A neutral silicon-site vacancy (site 5 of 6) in ordered Ge<sub>0.4</sub>Si<sub>0.6</sub> in Imm2 (30-atom simulation cell) was studied in PBEsol, where its calculated energy gap between occupied and unoccupied states equals 0.000 eV.
Within PBEsol, the (0001) surface plane of D019 GaFe<sub>3</sub> (4.1 Å thick film) is found to have a ⟨d<sub>NN</sub>⟩ of 2.414 Å, a height difference between the highest and lowest nuclei in the film of 2.645 Å and a smallest interatomic separation of 2.359 Å.
Within r²SCAN+rVV10, fluorine substituting for oxygen (site 2 of 2) in layered MnLi<sub>2</sub>O<sub>3</sub> in C2/m (1 out of 18) (remark: doubtful: it includes the strain energy of another functional's geometry) is found to have an energy of substitution of -0.63 eV.
Within r2SCAN, Cs3Sn2PbBr9 in P-3m1 is found to have a V/N of 40.3 A^3/atom.
Within PBEsol, Y<sub>2</sub>Sc<sub>3</sub>N<sub>5</sub> (yttrium scandium nitride) in I4/mmm is found to have a cell parameter a of 3.294 Å, a c-axis length of 23.09 Å, a ρ<sub>calc</sub> of 5.072 g/cm^3, a ⟨d<sub>NN</sub>⟩ of 2.238 Å and a smallest interatomic separation of 2.179 Å.
The (11-20) surface of Pb2SSe in P3m1 (5.0 Å film) was studied in PBEsol, where its ⟨d<sub>NN</sub>⟩ equals 2.731 Å, its height difference between the highest and lowest nuclei in the film equals 2.644 Å and its smallest interatomic separation equals 2.701 Å.
Within PBEsol, the (100) surface plane of intermetallic AgCoAl in I4mm (4.3 Å thick film) is found to have a density of electronic states g(E) within roughly 0.2 eV on either side of the Fermi level of 1.501 states/eV per atom.
Within PBEsol, a neutral Mg vacancy (site 1 of 4) in MgS in P63mc (48-atom cell) is found to have a net μ<sub>spin</sub> per cell of 2 μB and a largest single-site spin moment (m<sub>max</sub>) of 0.312 μB.